Formula, Theory, Remark, Thermochemical threshold energy at 0 K [eV]
gas-phase dissociative ionization e⁻ + AlH2(OiPr) → AlH(OiPr)⁺ + H + 2 e⁻, ωB97M-V//ωB97X-D3(BJ), not checked against measurements, 10.21